{"formula": "LaAl2", "sg": "Fd-3m", "case": "La vacancy (V_La)", "xc": "r²SCAN", "remark": "this method missed its lab check on diffusion in compounds", "barrier height for migration [eV]": 0.65, "activation energy for diffusion (formation + migration), stoichiometric crystal at 300 °C [eV]": 2.02}